Computed values

potassium auride (Cmcm, no. 63) by PET-OMAD-S (machine-learned potential) -> formation energy -0.17 eV/atom
AsSbTe3 (C2/m, no. 12) by r2SCAN+D3(BJ) -> volume 31.3 Å³/atom
Al2CaPt3 (P6/mmm, no. 191) by WC -> density of states within about 0.2 eV of the Fermi level 0.258 states/eV per atom
RbHgBiBr6 (P312) by LAK -> mean electron effective mass 0.77 m_e